In2GaSb3 (indium gallium antimonide) (space group P3m1, trigonal), substitutional B impurity at the Ga site (B(Ga)) (site 1 of 2), on 1 of 8 sublattice sites; DFT-r2SCAN; substitution energy 2.52 eV
Zr3V2C5 (zirconium vanadium carbide) (space group C2/m, monoclinic), neutral Zr monovacancy (v(Zr)) (site 2 of 2), 30-atom supercell, referenced to the pure elements; MACE-MPA-0 (machine-learned potential); formation energy 6.32 eV